Calculated properties

HSE06 hybrid DFT predicts that GaAlSb2 (I-42d) (remark: doubtful: it includes the strain energy of another functional's geometry) has a ΔHf of -0.26 eV atom⁻¹.
HSE06 hybrid DFT gives MgBeZn2S4 (#156) a ΔHf of -1.11 eV atom⁻¹.
rMS-RPBEl gives AuAlS2 (#15) a ΔHf of -0.63 eV atom⁻¹.
r2SCAN meta-GGA predicts that CuSbTe (#31) has a ΔHf of 0.01 eV atom⁻¹.